According to HSE06 on r²SCAN geometries, a Ga atom (bonded to 4 O at 1.82 to 1.87 Å) (the higher in coupling of 2 such) in reduced-density amorphous InGaZnO<sub>4</sub> (ρ = 5.24 g cm⁻³) (defect-free, quenched sample 6) (remark: such values missed their lab check; a learned potential made the glass) has a NQCC C_Q for Ga-71 of 16.4 MHz.